Computed values

[PW91] rhombohedral Al2S3 [No. 167]: theoretical min. direct gap = 2.774 eV; vs measured: Al2S3 (P61): band gap = 4.1 eV
[PBE+U] (100)-oriented tetragonal CdZn2S3 surface [No. 119], film thickness 7.9 Å: E_vac − E_CBM = 3.97 eV
[DFT-PBE] (10-10)-oriented trigonal PdTe2 surface [No. 164], film thickness 7.1 Å: surface formation energy = 0.26 J m⁻²
[DFT-PBE] Ga3Al2As5 [Cm]: lattice parameter a = 7.045 Å, lattice parameter b = 20.35 Å, c lattice constant = 4.075 Å
[DFT-r2SCAN] TiGaCl6 [R3], sheet, 1 layer: ionization potential (IP) = 5.77 eV
[revPBE] (110)-oriented cubic VMn surface [No. 221], film thickness 8.0 Å (remark: doubtful): work function = 4.66 eV
[AM05] CuO, (101) slab, about 8 Å thick, with sulfur in place of the outermost oxygen: work function = 5.32 eV
[non-SCC DFTB+LJ (tight binding)] (11-20)-oriented w-BN surface [No. 186], film thickness 8.9 Å: surface formation energy = 1.48 J m⁻²
[DFT (LDA)] Ge4Si3 [Cm], neutral Ge vacancy (site 6 of 8), 42-atom cell, Ge-rich (remark: doubtful: it includes the strain energy of another functional's geometry): energy of formation = 2.79 eV
[HSE06@PBE] ZnGeN2 [P21/c]: theoretical min. direct gap = 3.013 eV; vs measured: ZnGeN2 (Pna21): band gap = 3.3 eV (approximate value)
[r2SCAN+rVV10] W3MoS8 [Cm] (remark: doubtful: it includes the strain energy of another functional's geometry): E_f = -0.99 eV per atom
[optB88-vdW] monoclinic W2SeTe3 [No. 6], 2D sheet, thickness of 3 layers (remark: doubtful): work function = 4.53 eV